Simulation summary

Al3Ag4Sr2 in Fmmm, no. 69 by DFT-r2SCAN (remark: elastically unstable) → density 5.89 g/cm³
PtRh3Ba2Sb4 in P-4m2, no. 115 by DFT-r2SCAN → density 8.95 g/cm³
SnInAu2Ba in P4/nmm, no. 129 by DFT-r2SCAN → density 9.59 g/cm³
Zn7CuLa2 in P-4m2, no. 115 by DFT-r2SCAN → density 6.97 g/cm³
Fe2Sr2BaN4 in Immm, no. 71 by DFT-r2SCAN (remark: elastically unstable) → density 4.73 g/cm³
Sr5Ge7 in P-62m by DFT-r2SCAN → density 4.78 g/cm³
Zn2Sr3Ba2 in Cmmm, no. 65 by DFT-r2SCAN → density 3.70 g/cm³
La4SrN5 in Immm, no. 71 by DFT-r2SCAN → density 6.38 g/cm³
SrIrF6 in C2/m by DFT-r2SCAN → density 6.14 g/cm³
SnSrGeO5 in C2/c, no. 15 by DFT-r2SCAN (remark: elastically unstable) → density 5.50 g/cm³
SnAl3Au4 in Pmm2, no. 25 by DFT-r2SCAN → density 11.3 g/cm³
Sn4AlNi3La2 in P-4m2, no. 115 by DFT-r2SCAN → density 7.54 g/cm³